crystal & symmetry & system & theory & remark & result \\
\hline
Ta$_2$AlC (tantalum aluminum carbide) & P6$_3$/mmc & substitutional lithium impurity at the tantalum site & r2SCAN & not checked against measurements & dissolution energy of Li with elemental bulk Li and Ta as reference states 1.45 eV \\
RuO$_2$ (ruthenium oxide) & P4$_2$/mnm & carbon trapped by the oxygen vacancy, C with 3 Ru neighbors, incl. vacancy formation, μ_C from diamond, μ_O from pure O & r2SCAN & not checked against measurements; run without spin, though r2SCAN would give the crystal moments & heat of solution without zero-point correction 3.92 eV \\
Mo$_3$Si (molybdenum silicide) & Pm$\bar{3}$n & substitutional nickel impurity at the molybdenum site & r2SCAN & not checked against measurements & dissolution energy of Ni with elemental bulk Ni and Mo as reference states 1.34 eV \\
Ta$_2$N (tantalum nitride) & P$\bar{3}$1m & substitutional indium impurity at the nitrogen site, lowest-energy inequivalent site & PBEsol on r2SCAN geometries & not checked against measurements & In impurity formation energy, referenced to bulk In and N$_2$ 10.63 eV \\
MoN (molybdenum nitride) & Pnma & argon trapped by the nitrogen vacancy, Ar with 6 Mo and 8 N neighbors, including vacancy formation, chemical potentials from gaseous Ar and pure N & r2SCAN & not checked against measurements; the defect's cell may have distorted, which slightly raises its energy & heat of solution without zero-point correction 10.74 eV; solution energy E$_{sol}$ including zero-point energy 10.79 eV \\
intermetallic Mo$_3$Al & Pm$\bar{3}$n & substitutional chromium impurity at the aluminum site, chemical-potential range limited by precipitation of the pure elements or by vacancies forming spontaneously, without other compounds as competing phases & optB86b-vdW on r2SCAN geometries & not checked against measurements & solution energy of Cr under Mo-rich conditions, relative to bulk Cr 0.84 eV; solution energy of Cr under Al-rich conditions, relative to bulk Cr 1.75 eV \\
TiSi$_2$ (titanium silicide) & Cmcm & substitutional molybdenum impurity at the titanium site & PBEsol on r2SCAN geometries & not checked against measurements & dissolution energy of Mo with elemental bulk Mo and Ti as reference states 1.29 eV \\
an extra Ca atom in hydrogenated amorphous silicon, with 10% H & - & charge +2, Fermi level at mid-gap, mean over cells' lowest sites & DD-PBE0 on r2SCAN geometries & not checked against measurements; a learned potential made the glass; the glass settled further in some cells & formation energy with μ_Ca set to the energy of an isolated Ca atom -2.96 eV \\
amorphous Ta$_2$N with one added Bi atom & - & relaxed from the largest voids, site-averaged & PBEsol on r2SCAN geometries & not checked against measurements; a learned potential made the glass; an estimate, as the glass settled further at some sites & solution energy referenced to bulk Bi 0.89 eV \\
NbSi$_2$ (niobium silicide) & P6$_2$22 & hydrogen trapped by the niobium vacancy, H neighboring 2 Si and 1 Nb, vacancy creation included, reference states: H$_2$(g) for added H, elemental niobium for removed Nb & r2SCAN+rVV10 on rescaled r2SCAN geometries & not checked against measurements & heat of solution without zero-point correction 4.31 eV; dissolution energy with r2SCAN zero-point correction 4.35 eV \\
W$_2$C (tungsten carbide) & P$\bar{3}$1m & interstitial rhenium atom & RPBE on r2SCAN geometries & not checked against measurements & solution energy of Re relative to bulk Re 6.13 eV \\
intermetallic RhAl & Pm$\bar{3}$m & substitutional zirconium impurity at the aluminum site, chemical-potential range limited by precipitation of the pure elements or by vacancies forming spontaneously, without other compounds as competing phases & RPBE on r2SCAN geometries & not checked against measurements & solution energy of Zr under Rh-rich conditions, relative to bulk Zr -0.97 eV; solution energy of Zr under Al-rich conditions, relative to bulk Zr 0.61 eV \\